Simulation summary

## diamond cubic Si, Ga–Mn defect pair (Ga_Si–Mn_i), charge +1, spin 5/2, about C3v symmetry, nucleus: Si with 4 Si at 2.36 to 2.42 Å and 1 Mn at 2.82 Å, 2.82 Å from the atom with the most spin, mean of 3 alike
r2SCAN on HSE06 geometries results
net spin on the atom (in its Voronoi cell): 0.038 electrons

## additional F atom in a-W4N, avg. over cells, w/o ZPE
DFT-r2SCAN results
remark: not checked against measurements; a most stable site has a host atom moved to another place, and a lower one may have been missed; the glass itself settled at a site, which makes this unsure; a cell of the glass isn't fully settled; a learned potential made the glass
solution energy at the most stable site (per atom, from F2 gas): -2.41 eV

## clean (-111) surface of monoclinic HfO2, one impact of a neutral 50 eV Ne atom, incidence along the surface normal, impact parameter 0.80 Å with respect to O at 1.2 Å depth and 1.59 Å with respect to Hf at 1.2 Å depth, surface temperature 0 K, depth counted downward from the top host atom
r2SCAN molecular dynamics results
remark: one trajectory, not a mean
gain in potential energy (at 16.7 fs): 15.54 eV
gain in potential energy (at 22.2 fs): 13.38 eV
gain in potential energy (at 93.9 fs): 26.33 eV
gain in potential energy (at 212.1 fs): 24.29 eV
gain in potential energy (at 327.9 fs): 22.16 eV
gain in potential energy (at 513.9 fs): 14.96 eV

## initially bare Ru(10-10), after adsorbing 6.5 I per nm², 0.92 nm² cell
RPBE//r2SCAN+rVV10 results
remark: its electronic state is in doubt; r2SCAN+rVV10 missed its lab check on level shifts; r2SCAN+rVV10's magnetism here may be an artefact
work function: 4.00 eV
change in work function from the unmodified surface: -0.56 eV

## orthorhombic ZrPbO3 (space group Pbam), interstitial H atom (H_i)
DFT-HSE06 results
remark: a lower state may be missing; the carriers may be the host's own; the host's gap is unsure
transition level above valence band (+1/-1): 3.05 eV
transition level below conduction band (+1/-1): 0.88 eV

## cleavage of the Al–O bond by aqueous HF2⁻ in the AlF2(H2O)-OAl(OH)2(H2O) cluster model of Al2O3, extra explicit waters: 3, etchant: 1 M, path: new group binds to the metal first
ωB97M-V/SMD//B3LYP-D4 results
remark: this method missed its lab check; the change with temperature is unreliable; the metal has fewer neighbors than in many solids, so may react far more easily than its film; the metal may hold too few waters; ωB97M-V's barriers on metals are below measured ones; forms with a further bridge, which can be much lower, were left out
Gibbs energy barrier at 80 °C (largest rise from the reactants or any minimum reached first): 37.6 kJ/mol
log10 of the Eyring rate per bond in s⁻¹ (80 °C, 1 mol/L of etchant): 7.3

## TaC (space group Fm-3m), S migration by the interstitial mechanism, at rest S takes a site of C and pushes that atom out
PBEsol + harmonic transition-state theory on rescaled r2SCAN geometries and vibrations results
remark: not checked against measurements; the small cell strains the interstitial, raising its energy; the small cell strains the saddle, raising its energy; most of the impurity would be trapped at vacancies, so a measured diffusivity would be lower
log10 of the diffusivity in m²/s (100 °C): -44.4
log10 of the diffusivity in m²/s (400 °C): -27.8
log10 of the diffusivity in m²/s (800 °C): -20.2
activation energy of diffusion (Arrhenius slope at 400 °C): 2.75 eV
log10 of the diffusion prefactor D0 in m²/s (400 °C): -7.3

## pristine hexagonal-phase La2O3(0001) slab after HF adsorption at 1.7 per nm², 1.20 nm² surface cell
r2SCAN+rVV10 results
remark: a rebuilt layer, which a real surface needn't reach
number of broken back bonds in the cell: 4

## hydroxylated α-Al2O3(0001) (15.3 bridging OH/nm²), band of the symmetric C-H stretch of CH2 bonded to two C (one mode per cell) at the reacting site after the step O-H* + Si(nPr)Cl3 → O-Si(nPr)Cl2* + HCl, cell area 1.4 nm²
DFT-PBEsol results
remark: not checked against measurements; the product may have lower forms
infrared intensity (per cell, field normal to the surface): 0.5 km/mol

## tausonite (TiSrO3), K at the Sr position (K_Sr)
DFT-r2SCAN results
remark: the perfect host is probably unstable at 0 K; this charge state isn't settled
Bader charge of the K atom (defect charge +1): 0.83 e

## zinc-blende InSb (space group F-43m), interstitial Ru atom (Ru_i), dopant-favourable growth limit, μ_Ru − μ_Ru(elemental) = -0.41 eV
r2SCAN+rVV10 with HSE06 band edges results
remark: an unsure finite-size correction; a lower state may be missing; the guest may have taken a host atom's site; not checked against measurements
formation energy with Fermi level at valence band top (charge +2): 2.57 eV

## 2H-AlN, Ca–Zn defect pair (Ca_Al–Zn_Al), charge 0, spin 1, about C1 symmetry, nucleus: Al with 4 N at 1.86 to 1.90 Å, 1.9 Å from the atom with the most spin, the higher in isotropic coupling's size of 2 such
DD-PBE0 on HSE06 geometries results
quadrupole coupling eQVzz/h of ²⁷Al: 6.08 MHz
net spin on the atom (in its Voronoi cell): -0.004 electrons

## sinoite (Si2N2O), B–N defect pair (B_Si–N_O), charge -1, spin 1/2, about C1 symmetry, nucleus: N with 1 B at 1.60 Å and 2 Si at 1.71 Å, 2.52 Å from the atom with the most spin
r2SCAN on HSE06 geometries results
remark: in a test radical the isotropic part was over 25% off the all-electron value
isotropic ¹⁴N hyperfine coupling a: 6.09 MHz
axial ¹⁴N hyperfine coupling b (A∥ = a + 2b): 2.56 MHz

## monoclinic ZrO2, C–Sc defect pair (C_O–Sc_Zr), charge +1, spin 1, on the O site with 3 Zr at a mean 2.09 Å, about C1 symmetry, nucleus: Zr with 6 O at 2.10 to 2.23 Å and 1 C at 2.37 Å, 2.37 Å from the atom with the most spin
DD-PBE0 on HSE06 geometries results
quadrupole coupling eQVzz/h of ⁹¹Zr: -38.8 MHz
net spin on the atom (in its Voronoi cell): 0.088 electrons

## amorphous oxide of In and Ga in the atomic ratio 1:2, In atom (bonded to 5 O; 2.50 Å from the defect) at interstitial H (charge -1; as a hydroxyl; nearest metals Ga at 2.3 Å, In at 2.5 Å, In at 2.5 Å, In at 2.8 Å and Ga at 3.1 Å)
DFT-r2SCAN results
remark: such values missed their lab check, which had only other elements; a learned potential made the glass; metals trap two of the electrons, and in HSE06 such forms are almost never as stable as charge +1; includes a lasting rearrangement of the glass
quadrupole coupling C_Q of ¹¹⁵In: 214 MHz
field-gradient asymmetry η: 0.62

## cubic Ir (space group Fm-3m), sulfur atoms randomly occupying iridium lattice sites, defect-to-lattice-site ratio 5.8:100
DFT-PBEsol results
remark: not fully relaxed
root-mean-square displacement of the atoms from their lattice sites: 0.14 Å
largest principal strain against the perfect crystal at equal volume (in any cell, uncertain by up to 2 points): 0.1 %